We ran HSE on Ti2In2N(10-11) surface (space group R-3m) (5.4 Å thick layer) (remark: doubtful: it includes the strain energy of another functional's geometry) and found that its surface energy is 1.63 J m-2.
We ran GW (G₀W₀@r²SCAN) on a 2D sheet of Hf2S3Se (space group Pm) (2-layer slab) and found that its computed energy gap is 2.13 eV.
We ran GGA-PBEsol on ScZr5N6 (space group C2/m) and found that its θD from the mean sound velocity is 713.8 K.
We ran GGA-PBEsol on Nb3CrAl2C2(11-20) surface (space group P3m1) (7.6 Å thick layer) and found that its surface energy is 2.82 J m-2.
When Y2Sb(100) surface (space group P4/nmm) (11.0 Å thick layer) is calculated with GGA-PBEsol, the work function Φ is 3.33 eV.
We ran r²SCAN on N substituting for C in Mg2Sc6C (space group Fm-3m) (1 in 4) and found that its mean density of states in a window of roughly ±0.4 eV centred on EF is 0.970 states/eV per atom.
When the (100) surface of ZrMn2P2 (space group I4/mmm) (7.6 Å film) is calculated with r²SCAN-L (remark: doubtful), the work function Φ is 4.41 eV.
When a Lu(Mo) center (site 1 of 2) in beta′-MoO3 (space group P21/c) (1 in every 8 substituted) is calculated with RS-DDH, the computed energy separation between the highest filled and lowest empty states is 1.897 eV, the net μ_spin per cell is 3 Bohr magnetons and the max. atomic spin moment ms is 0.855 Bohr magnetons.
We ran r²SCAN+rVV10+SOC on α′-Ag3In and found that its mean density of states in a window of roughly ±0.4 eV centred on EF is 0.310 states/eV per atom.
We ran r²SCAN+SOC on LaSn(001) surface (space group Cmcm) (8.8 Å thick layer) and found that its work function Φ is 2.98 eV.
When CuIn3(110) surface (space group P21/m) (7.1 Å thick layer) is calculated with r²SCAN, the work function Φ is 4.01 eV.
We ran r²SCAN+SOC on BaIr (space group P63/mmc) and found that its mean density of states in a window of roughly ±0.2 eV centred on EF is 0.439 states/eV per atom and its average band velocity magnitude at EF is 6.378 10⁵ m/s.
We ran r²SCAN on NaAlPH (space group Cmc21) and found that its cell volume per atom is 17.2 Å³ per atom.
When a V(Ag)× center in Cs2AgF5 (space group P4/mmm) (simulation box of 32 atoms) is calculated with GGA-PBEsol (remark: doubtful: the cell isn't fully relaxed), the net μ_spin per cell is 0.333 Bohr magnetons and the max. atomic spin moment ms is 0.368 Bohr magnetons.
We ran PET-MAD-S 1.6 (machine-learned potential) on a V(Ge)× center in A15 Mo3Ge (32-atom cell, Ge-rich growth conditions) and found that its E_form is 3.25 eV.
We ran r²SCAN on La3Rh2InGa2 (space group Amm2) (remark: doubtful: the reference from which the result counts may be unsound) and found that its mixing energy relative to La3Rh2In3 and La3Rh2Ga3 in the P-62m structure is -7.343 meV atom⁻¹.
We ran HISS+SOC on BaHfAu2Ga2(11-20) surface (space group P-6m2) (8.9 Å thick layer) and found that its computed energy gap is 0.00 eV.
When a V(Se)× center (site 2 of 3) in TlAsSe3 (space group P21) (simulation box of 40 atoms) is calculated with HSE, the computed widest band gap in the vicinity of the Fermi level is 1.489 eV and the computed energy separation between the highest filled and lowest empty states is 1.489 eV.
When CaCu2Al(11-20) surface (space group R3m) (4.2 Å thick layer) is calculated with HSE12s, the mean density of states in a window of roughly ±0.2 eV centred on EF is 0.678 states/eV per atom.
We ran GGA-PBEsol on CdInPS (space group R3m) and found that its formation energy is -0.42 eV per atom.
We ran GGA-PBEsol on a (110) slab of MgAg2Cu (about 11 Å thick, with cadmium in place of the outermost silver) and found that its mean density of states in a window of roughly ±0.2 eV centred on EF is 0.368 states/eV per atom.
We ran PET-OMAD-S (machine-learned potential) on InGa3Sb4Se4Te8 (space group Pm) (remark: doubtful: it includes the strain energy of another functional's geometry) and found that its mixing energy relative to InSbSeTe2 and GaSbSeTe2 in the R3m structure is 13.75 meV atom⁻¹.
We ran optB88-vdW on a Pd(Cu) center in NbCuAl2 (space group P4/mmm) (1 in every 8 substituted) (remark: doubtful: it includes the strain energy of another functional's geometry) and found that its energy of substitution is -0.76 eV.
When CoGeO3(001) surface (space group C2/c) (9.9 Å thick layer) is calculated with HSE, the E_vac − E_VBM is 7.31 eV.
When a V(Ni)× center (5-fold site) in Y2Ni3ZnGa4 (space group P-4m2) (30-atom cell, chemical potentials of the pure elements) is calculated with r²SCAN+rVV10 (remark: doubtful: it includes the strain energy of another functional's geometry), the E_form is 1.01 eV.
We ran MACE-MPA-0+D3(BJ) (machine-learned potential) on RbScTe2(11-20) surface (space group P63/mmc) (8.5 Å thick layer) and found that its surface energy is 0.55 J m-2.
When Cd4ZnSe5(11-20) surface (space group R3m) (8.5 Å thick layer) is calculated with Stillinger-Weber (force field), the surface energy is 0.79 J m-2.
When Zn5S2SeTe2 (space group I-4m2) is calculated with Stillinger-Weber (force field), the cell volume per atom is 24.0 Å³ per atom.
When WCo2Ni (space group P4/mmm) is calculated with r²SCAN (remark: doubtful: the average over energy may be far from the value at the Fermi level itself, and can even change the other way), the mean density of states in a window of roughly ±0.4 eV centred on EF is 0.802 states/eV per atom.
We ran r²SCAN on HfFeCo4 (space group F-43m) and found that its lattice parameter a is 6.708 angstrom.
We ran GGA-PBEsol on Lu2Sc2Cu4O4Se3S (space group I4mm) and found that its formation energy is -1.92 eV per atom.
When BeHg4Se5 (space group I-4) is calculated with HSE, the computed widest band gap in the vicinity of the Fermi level is 0.645 eV and the computed energy separation between the highest filled and lowest empty states is 0.645 eV.